With vdW-DF2, we obtain for methanol vapor adsorbed on unpassivated Ir(111) (coverage 0.98 per nm², intact) a shortest O(adsorbate)-Ir(surface) bond length of 2.41 Å.